Calculated properties

harmonic transition-state theory on RPBE//rev-vdW-DF2 gives c-[C(CHC)CCCHCHCH]* → CCHCHCHC(C)CHC* on Ru(0001) a log10 of the forward rate constant in s⁻¹ (200 °C) of 3.7, a log10 of the forward rate constant in s⁻¹ (300 °C) of 5.4, a log10 of the forward rate constant in s⁻¹ (400 °C) of 6.6 and a log10 of the backward rate constant in s⁻¹ (300 °C) of 4.3. harmonic transition-state theory on r²SCAN+rVV10//rev-vdW-DF2 predicts that the ALD surface step CH3OH* + Cl* → CH3O* + HCl* on Rh(111) with 6.0 nm⁻² of preadsorbed Cl (periodic surface cell of 1.01 square nanometres) (remark: the same calculation in rev-vdW-DF2 missed its lab check on clean surfaces' barriers; the slab's lower magnetic state isn't used) has a log10 of the forward rate constant in s⁻¹ (200 °C, per site at unit coverages) of -5.0, a log10 of the forward rate constant in s⁻¹ (300 °C, per site at unit coverages) of -1.8, a log10 of the forward rate constant in s⁻¹ (400 °C, per site at unit coverages) of 0.5 and a log10 of the backward rate constant in s⁻¹ (300 °C, per site at unit coverages) of 7.5.